Calculated properties

* Be4CaBaN4 [P4/nbm]: DFT-HSE06 calculated E_g^dir 2.75 eV
* CdPbTeO6 [C2]: DFT-HSE06 calculated E_g^dir 1.24 eV
* SnMg2Te4 [I-4]: DFT-HSE06 calculated E_g^dir 1.70 eV
* SiS [Cmcm]: DFT-HSE06 calculated E_g^dir 0.86 eV
* Sr3Ge4Se [I4/mcm]: DFT-HSE06 calculated E_g^dir 0.94 eV, calculated E_g^SOC 0.94 eV
* W2Rb2O7 [P-1]: DFT-HSE06 calculated E_g^dir 5.43 eV
* orthorhombic Ga2Se3 [Imm2]: DFT-HSE06 calculated E_g^dir 1.71 eV, calculated E_g^SOC 1.59 eV [experiment: Ga2Se3 (α, sphalerite, F-43m): smallest direct gap = 2.1 eV; Ga2Se3 (β, Cc): band gap = 1.96 eV (300 K, indirect, electroabsorption)]
* Al16P8I13Br11 [P1]: PBE0 calculated E_g^dir 3.79 eV, volumetric mass density 3.58 g cm⁻³, decomposition energy ΔE_d (compound minus competing phases) 65 meV per atom